Calculated properties

Q: What does ωB97M-V/C-PCM//B3LYP-D4 give for the aq. reaction producing Si(OH)2(CH3)(SiH3) + H2 from SiH(OH)(CH3)(SiH3) + H2O (1 M undissociated species in pure water, implicit solvent only) (remark: checked against only a few measurements)?
A: The G(products) − G(reactants) at 25 °C is -91.3 kJ/mol.